First-principles data

## B19 PtV(001), 9.5 Å film
DFT (r2SCAN) results
work function Φ: 5.05 eV